Calculated properties

| compound | system | functional | remark | result |
|---|---|---|---|---|
| O vacancy near the interface of Al-doped HfO2/SiO2 on Si(001) | 0.8 Å into the amorphous SiO2 from interface 2, the first interface of SiO2 with HfO2, total charge 0, reaction: Si-Si + H2 → Si-H + H-Si | r2SCAN+rVV10 | one path at one site in one model; may include a change elsewhere in the stack; not checked against measurements | energy of the initial state relative to the neutral site alone and H2 in the gas 0.03 eV; energy of the transition state relative to the neutral site alone and H2 in the gas 2.66 eV; energy of the final state relative to the neutral site alone and H2 in the gas -0.23 eV |
| amorphous multicomponent oxide with In, Ga and Zn cations in a mole ratio of 4:1:1 | O atom (bonded to 4 In; 3.80 Å from the defect) at an O vacancy holding one H (charge -1; as H on metal; the missing O was bonded to 4 In; nearest metals In at 1.9 Å, In at 1.9 Å, In at 2.2 Å, In at 2.7 Å and In at 3.9 Å) | HSE06 on r2SCAN geometries | such values missed their lab check; a learned potential made the glass; it may ionize in a larger cell; metals trap two of the electrons, and in HSE06 such forms are almost never as stable as charge +1 | quadrupole coupling C_Q of ¹⁷O 2.06 MHz |
| the reaction CCF3* → CCF2* + F* on Rh(100) | - | harmonic transition-state theory on r2SCAN+rVV10//rev-vdW-DF2 | the same calculation in rev-vdW-DF2 missed its lab check on barriers | log10 of the forward rate constant in s⁻¹ (200 °C) 2.5; log10 of the forward rate constant in s⁻¹ (300 °C) 4.4; log10 of the forward rate constant in s⁻¹ (400 °C) 5.7; log10 of the backward rate constant in s⁻¹ (300 °C, per site at unit coverages) 3.8 |
| dissociation of adsorbed NH3 into adsorbed NH2 and H on PF3-precovered Mo(110) (3.6 PF3 per nm²) | surface cell area 1.12 nm² | optB88-vdW//rev-vdW-DF2 | the same calculation in rev-vdW-DF2 missed its lab check on clean surfaces' barriers | activation barrier from the adsorbed reactant 0.92 eV; reverse activation barrier from the separately adsorbed products 1.53 eV; energy of the transition state less that on the clean surface, both relative to the gas -0.24 eV |
| hydroxylated (0001) slab of hexagonal La2O3 (OH coverage: 10.0 nm⁻²) | surface O atom (bonded to 2 La, and to Zr of the adsorbate; 0.3 Å below the adsorbate-free surface's top heavy atom) beside the adsorbed product of the step O-H* + Zr(NMe2)4 → O-Zr(NMe2)3* + HNMe2, at a coverage of 0.83/nm² | r2SCAN on r2SCAN+rVV10 geometries | one of several forms of this termination; the surface is metastable, as it has a lower form; the product may have lower forms; a little less sure, as it converged slowly | Bader charge of O (with the core hole, counting its charge) -0.81 e |
| Hf0.5Zr0.5O2:Sr (Pca2₁, 6.25% cation-site substitution, 3.12% of O sites vacant for charge balance) | (111) film with ε_xx = ε_yy = 0% in the film plane, one Hf15Zr15Sr2O62 SQS supercell, homogeneous reversal via space group Pbcm, O atoms traversing the cation planes | r2SCAN+rVV10 | this method missed its lab check; real films switch at far lower fields | intrinsic coercive field from the path's steepest slope (forward) 17.8 MV/cm; intrinsic coercive field from the path's steepest slope (backward) 17.0 MV/cm |
| α-cristobalite SiO2(101) with surface densities of 2.4 × 10^14 cm⁻² OSiMe3 and 2.4 × 10^14 cm⁻² OH | etch step (*O)Si(CH3)3 + HF(g) + NH3(g) → *OH + NH3(g) + SiF(CH3)3(g) (HF breaking the last Si-O back bond, with NH3 as the proton's relay), 1.63 nm² surface cell | HSE06-D3(BJ)//r2SCAN+rVV10 | r2SCAN+rVV10 missed its lab check on barriers | activation barrier (from the adsorbed state) 1.23 eV; transition-state energy (relative to the separated reactants) -0.19 eV; reverse barrier (from the adsorbed products) 1.23 eV; overall barrier (largest rise from any state to a later one, desorption included) 1.23 eV |
| bare NiAl(110) | ordered monolayer of the sulfonic acid C4H10O3S (R-SO3H → RSO3* + ½ H2, R = butyl), 4.33 molecules per nm², 1 per cell | rev-vdW-DF2 | this kind of calculation missed its lab check | monolayer thickness (from the uncoated surface's top atom to the molecules', not counting H) 7.4 Å |
| the reaction CH3CH(CH)NCHCNC(CH3)CH3* → CH3C(CH3)NCCHN* + CH3CHCH* on Co/Si-terminated CoSi2(110) | - | RPBE//rev-vdW-DF2 | not checked against measurements | reaction energy (each species adsorbed separately) -0.58 eV |
| O vacancy with added H near the interface of Hf0.5Zr0.5O2/SiO2 on Si(001) | 0.1 Å into the amorphous SiO2 from interface 2, the first interface of SiO2 with Hf0.5Zr0.5O2 | hybrid DFT (HSE06) | one site in one model; a metastable level; the passivant doesn't stay bonded at the defect; its depth differs with its charge; this method missed its lab check | transition level above valence band of Si (+3/+2) 0.70 eV |
| SrTiO3-based perovskite alloy with 6 Ca on the Sr sublattice and 6 Hf on the Ti sublattice per 8 formula units | single stress-free SQS cell, P1, axes a_pc ≤ b_pc ≤ c_pc | r2SCAN+rVV10 | not checked against measurements; the perovskite cell's tilts and polarity may come from its cation order | mean bond angle at the anions that join octahedra 150.4 degrees; largest deviation of a cell angle from 90° 1.2 degrees |
| gaseous PtOF | name: fluorooxoplatinum | binary-encounter-Bethe (BEB) theory on G0W0 levels//ωB97X-D3(BJ) | not checked against measurements; a ground state's spin is unsure | electron-impact ionization rate coefficient (Maxwellian electrons, kT = 2 eV) 1.1e-16 m³/s; electron-impact ionization rate coefficient (Maxwellian electrons, kT = 3 eV) 1.1e-15 m³/s; electron-impact ionization rate coefficient (Maxwellian electrons, kT = 5 eV) 8.8e-15 m³/s; electron-impact ionization rate coefficient (Maxwellian electrons, kT = 10 eV) 5.1e-14 m³/s |
| amorphous multicomponent oxide with In, Ga and Zn cations in a mole ratio of 2:3:1 | O atom (bonded to 2 Ga and 1 Zn; 3.32 Å from the defect) at an O vacancy with one H 2.0 Å away (charge -1; as H on metal; the missing O was bonded to 1 In and 2 Ga; the metals nearest to the vacant site are In at 1.5 Å, Ga at 2.0 Å, Ga at 2.6 Å, Zn at 3.3 Å and Ga at 3.4 Å) | DFT (r2SCAN) | such values missed their lab check; a learned potential made the glass; it may ionize in a larger cell; metals trap two of the electrons, and in HSE06 such forms are almost never as stable as charge +1 | quadrupole coupling C_Q of ¹⁷O 5.41 MHz; field-gradient asymmetry η 0.44 |
| cassiterite (SnO2) | Cr substitutional on Sn, charge +2, spin 1, about C2v symmetry, nucleus: Cr with 6 O at 1.67 to 2.26 Å, part of the defect and with the most spin | r2SCAN on HSE06 geometries | - | net spin on the atom (in its Voronoi cell) 1.140 electrons |
| hydroxyl-terminated alpha-Al2O3(1-102) with 4.1 terminal and 4.1 bridging OH groups per square nanometer | Cl atom (bonded to Hf; accepting an H bond from O; one of 2 alike) of intact adsorbed HfCl4, at a coverage of 0.82/nm² | r2SCAN on r2SCAN+rVV10 geometries | a bond of the surface opens | Bader charge of Cl (ground state) -0.65 e; Bader charge of Cl (with the core hole, counting its charge) 0.07 e; adsorbate's gain of Bader electrons with the core hole (which overstates the charge transfer) 0.21; range of the initial-state Cl 2p3/2 shifts over the like atoms (highest less lowest) 0.20 eV |
| amorphous In-Ga mixed oxide with a molar In-to-Ga ratio of 3:1 | O atom (bonded to 4 In at 2.15 to 2.44 Å), non-defective cell, melt-quench realization 8 | DFT (r2SCAN) | such values missed their lab check; a learned potential made the glass; the sign means little, as η is near 1 | quadrupole coupling C_Q of ¹⁷O 2.60 MHz; field-gradient asymmetry η 0.97 |
| bare GaN(10-10) | O atom (bonded to C, and to Ga of the surface) of intact adsorbed W(CO)6, coverage 1.01 per nm² | HSE06 ΔSCF on r2SCAN+rVV10 geometries | its lab check passed, but had no case like this; at best metastable, as a reacted form is lower | core-level O 1s binding energy (from the vacuum level of the adsorbate-free surface, calibrated to one measured line) 536.83 eV |
| the reaction Co(CO)3(NO)* → Co(CO)2(NO)* + CO* on Co/Si-terminated CoSi(100) precovered with 13.7 Si per nm² | 1.17 nm² cell | rev-vdW-DF2 | this method missed its lab check on clean surfaces' barriers; an adsorbed state may be short-lived | activation barrier from the adsorbed reactant 0.57 eV |
| amorphous In-Ga-Zn oxide (In:Ga:Zn = 3:2:1) | In atom (bonded to 6 O; 3.49 Å from the defect) at an O vacancy holding one H (charge +1; as H on metal; the missing O was bonded to 1 In, 2 Ga and 1 Zn; nearest metals Ga at 1.9 Å, In at 2.4 Å, Zn at 2.5 Å, Ga at 2.6 Å and Ga at 3.5 Å) | HSE06 on r2SCAN geometries | such values missed their lab check, which had only other elements; a learned potential made the glass; the sign means little, as η is near 1 | quadrupole coupling C_Q of ¹¹⁵In -186 MHz |
| HF* dissociation into F* and H* on the Si-terminated HfSi (210) slab, axes labelled so that b < c < a | - | harmonic transition-state theory on rev-vdW-DF2 | this method missed its lab check on barriers | log10 of the forward rate constant in s⁻¹ (200 °C) 13.0; log10 of the forward rate constant in s⁻¹ (300 °C) 13.1; log10 of the forward rate constant in s⁻¹ (400 °C) 13.1; log10 of the backward rate constant in s⁻¹ (300 °C, per site at unit coverages) 0.9; log10 of the reaction probability per collision from the gas (300 °C) 0.0 |
| Hf–O bond cleavage in Hf(OH)3-OHf(OH)3 (a cluster model of HfO2) by HF in aqueous solution | explicit solvation +1 H₂O, etchant 1 mol·L⁻¹, initial binding of the incoming group at the metal | PBE0-D3(BJ)/SMD//B3LYP-D4 | this method missed its lab check; includes the metal's uptake of water; the metal may hold too few waters; forms with a further bridge, which can be much lower, were left out | Gibbs energy of the reactant complex relative to the separated reactants (25 °C) -19.2 kJ/mol; Gibbs energy of the first transition state relative to the separated reactants (Hf-F forms and H transfer, 25 °C) -4.4 kJ/mol; Gibbs energy of the first intermediate relative to the separated reactants (with the bond whole and a new group other than water on the metal, 25 °C) -73.8 kJ/mol; Gibbs energy of the second transition state relative to the separated reactants (H transfer, 25 °C) -33.9 kJ/mol; Gibbs energy of the second intermediate relative to the separated reactants (with the bond whole and a new group other than water on the metal, 25 °C) -71.9 kJ/mol; Gibbs energy of the third transition state relative to the separated reactants (Hf-O breaks, 25 °C) -12.3 kJ/mol |
| Al2S2Se quintuple layer of α-In2Se3 type (S-Al-Se-Al-S from the top) | in a form with sixfold metals and the middle anion off-centre, on its own relaxed lattice | DFT (LDA) | not checked against measurements | energy relative to the polar form -112.17 meV per 5-atom cell |
| ZnO | Pb substitutional on Zn, charge +1, spin 1/2, about C3v symmetry, nucleus: O with 4 Zn at 1.98 to 2.02 Å, 3.16 Å from the atom with the most spin | PBEsol on HSE06 geometries | - | isotropic ¹⁷O hyperfine coupling a -2.15 MHz; axial ¹⁷O hyperfine coupling b (A∥ = a + 2b) -2.21 MHz; quadrupole coupling eQVzz/h of ¹⁷O 0.41 MHz; net spin on the atom (in its Voronoi cell) 0.013 electrons |
| interstitial O near the interface of Al2O3 on 4H-SiC(0001) | 5.0 Å into the 4H-SiC from interface 2, the C face, (000-1), of 4H-SiC against Al2O3, bonded to 1 C + 2 Si at charge +2, bonded to 3 Si at charge -2 | TASK | one site in one model; involves a charge that breaks a bond of the interface's own; the same calculation in HSE06 missed its lab check | effective correlation energy U (charge 0) 2.18 eV; effective correlation energy U (charge -1) 0.75 eV |